Calculated properties

compound; space group; theory; electronic contribution to the dielectric constant from r2SCAN
orthorhombic Be2B2O5; Pna2_1; r²SCAN; 2.90